Crystal & Symmetry & Case & Method & Remark & Result \\
\hline
Ru & Fm-3m & Nb on Ru's site at the coherent twin boundary on (111) & RPBE on r2SCAN geometries & not checked against measurements & segregation energy at the site closest to the fault plane (negative = bound) 0.052 eV; E$_{seg}$ at the most stable site near the fault, negative for binding -0.056 eV \\
Mg in place of one Si atom 2.7 Å below the Si-terminated IrSi(011) surface & - & axes b < a < c & r2SCAN+rVV10 on rescaled rev-vdW-DF2 geometries & the same calculation in rev-vdW-DF2 missed its lab check on pure metals; reference state: a whole plane shifted sideways, so it may depend on the slab's size & segregation energy relative to the equivalent site 4.5 Å below the surface (negative if this site is favored) -0.47 eV \\
SiC & P63mc & C on Si's site at the single Shockley stacking fault (3,1) on (0001), 4H polytype, Zhdanov numbers counted towards the Si face, charge 0 & r2SCAN (VASP) & not checked against measurements & segregation energy at the site closest to the fault plane (relative to the bulk cubic site, negative if bound) 0.017 eV; ΔE$_{seg}$ (most stable site near the fault vs. bulk cubic site, < 0 if bound) -0.009 eV \\
RuAl & Pm-3m & Cu on Ru's site at the antiphase boundary on (110), with a shift of 1/2[1-11], after sliding sideways from the ideal structure & PBEsol on r2SCAN geometries & not checked against measurements & segregation energy at the site closest to the fault plane (negative = bound) 0.425 eV; E$_{seg}$ at the most stable site near the fault, negative for binding -0.011 eV \\
TiN & Fm-3m & Si on N's site at the top of the slip by 1/2[1-10] on (110) & PBEsol on r2SCAN geometries & not checked against measurements & segregation energy at the site closest to the fault plane (negative = bound) -1.136 eV \\
gold & Fm-3m & Ti substituting for Au at the (111) coherent twin boundary & RPBE on r2SCAN geometries & not checked against measurements & segregation energy at the site closest to the fault plane (negative = bound) 0.057 eV; E$_{seg}$ at the most stable site near the fault, negative for binding 0.010 eV \\
boron nitride & F-43m & Y substituting for B at the (111) coherent twin boundary, rotational twin, charge state 0 & HSE06 on r2SCAN geometries & not checked against measurements & segregation energy at the site closest to the fault plane (negative = bound) -0.165 eV; E$_{seg}$ at the most stable site near the fault, negative for binding -0.783 eV \\
cadmium(II) telluride & F-43m & Mn substituting for Cd at the (111) coherent twin boundary, rotational twin, charge state 0 & PBEsol on r2SCAN geometries & not checked against measurements & segregation energy at the site closest to the fault plane (negative = bound) -0.001 eV \\
elemental silicon & P6$_{3}$/mmc & Ti-on-Si substitutional defect at the (0001)-plane I3 (T2) SF, charge state 0 & r2SCAN (VASP) & not checked against measurements & segregation energy at the site closest to the fault plane (negative = bound) 0.087 eV; E$_{seg}$ at the most stable site near the fault, negative for binding 0.069 eV; Δγ per 1% of sites (dilute random solution estimate) 6.2 mJ/m² \\
zirconium(III) nitride & Fm-3m & magnesium on a zirconium site at a coherent twin boundary on (111) passing through the cation plane & PBEsol on r2SCAN geometries & not checked against measurements; the reference site may not be converged & segregation energy at the site closest to the fault plane (negative = bound) 0.813 eV; E$_{seg}$ at the most stable site near the fault, negative for binding -0.051 eV \\
columbium & Im-3m & Cd substituting for Nb at the (112) coherent twin boundary, after in-plane rigid-body translation from the ideal configuration & RPBE on r2SCAN geometries & not checked against measurements; the reference site may not be converged & segregation energy at the site closest to the fault plane (negative = bound) -0.061 eV \\
GaSb & F-43m & Zr on Ga's site at the intrinsic stacking fault on (111), charge +1 & PBEsol on r2SCAN geometries & not checked against measurements & dopant segregation energy at the site closest to the fault plane, taken from the side of the polar fault with the lower dopant energy, negative values meaning segregation is favored -0.185 eV \\
N in place of one Ta atom 0.6 Å below the N-terminated ε-TaN(10-11) surface & - & optimized geometry has N off its nominal site & rev-vdW-DF2 & this method missed its lab check on pure metals; metastable, as the impurity lies over 1 eV lower away from the site; reference state: metastable, as a structure with a displaced host atom lies over 1 eV lower & segregation energy relative to the equivalent site 3.7 Å below the surface (negative if this site is favored) -3.83 eV \\
Cu(110) with one top-layer Cu atom replaced by B & - & - & r2SCAN+rVV10 on rescaled rev-vdW-DF2 geometries & the same calculation in rev-vdW-DF2 missed its lab check on pure metals; reference state: a whole plane shifted sideways, so it may depend on the slab's size & segregation energy relative to the equivalent site 3.7 Å below the surface (negative if this site is favored) -0.84 eV \\
GaAs & F-43m & C on As's site at the extrinsic stacking fault on (111), charge -1 & HSE06 on r2SCAN geometries (VASP) & not checked against measurements; uncertain by about 0.005 eV from the potential step across the fault & dopant segregation energy at the site closest to the fault plane, taken from the side of the polar fault with the lower dopant energy, negative values meaning segregation is favored 0.021 eV; dopant segregation energy at the most favorable site near the fault, taken from the side of the polar fault with the lower dopant energy, negative values meaning segregation is favored 0.016 eV \\
aluminium nitride & P6$_{3}$mc & tellurium on the nitrogen site at the (10-10) inversion domain boundary (IDB*), charge state +1 & DFT-r2SCAN & not checked against measurements & segregation energy at the site closest to the fault plane (negative = bound) 0.178 eV; E$_{seg}$ at the most stable site near the fault, negative for binding -0.115 eV \\